First-principles data

- atomic Cl adsorbed on GaN(0001), with three Cl for every four top Ga atoms, coverage 0.95 per nm²: r2SCAN+rVV10 (remark: the slab has an unscreened polarization field; at best metastable, as a reacted form is lower in r2SCAN+rVV10) net Bader charge of the adsorbate -0.35 e, adsorption-induced vacuum level shift 0.07 eV, absolute Hirshfeld spin moment of the adsorbate 0.35 Bohr magnetons
- low-density a-InGaZnO4 (ρ = 5.24 g/cm³), Zn atom (bonded to 4 O; to 5 O without the defect; 2.38 Å from the defect) at an O vacancy (charge +2; the missing O was bonded to 1 In, 1 Ga and 2 Zn; nearest metals In at 2.3 Å, Zn at 2.4 Å, Zn at 2.5 Å, Ga at 2.8 Å and Zn at 3.4 Å): DFT (r2SCAN) (remark: such values missed their lab check; a learned potential made the glass) ⁶⁷Zn C_Q 10.6 MHz, asymmetry parameter of the nuclear quadrupole interaction 0.41
- vanadium–antimony neutral-atom pair in isolation, ΔE = E_pair − ΣE_atom, lowest electronic state identified: scalar-relativistic CCSD(T) (remark: not checked against measurements) interaction energy ΔE_int at 0.7 Å 615.0 eV, interaction energy ΔE_int at 0.8 Å 381.2 eV, interaction energy ΔE_int at 0.9 Å 249.1 eV, interaction energy ΔE_int at 1 Å 166.9 eV, interaction energy ΔE_int at 1.1 Å 111.7 eV, interaction energy ΔE_int at 1.2 Å 73.91 eV
- reaction MoH2Cp2* → MoH2(Cp)* + (Cp)* on Mo(110) precovered with 1.1 (Cp) per nm², slab cell with a surface area of 1.75 nm²: optB88-vdW//rev-vdW-DF2 (remark: the same calculation in rev-vdW-DF2 missed its lab check on clean surfaces' barriers; the barrier may be far too high, as the path may not begin at the reactant's lowest pose) energy of the activated complex relative to the reactant in the gas phase -3.71 eV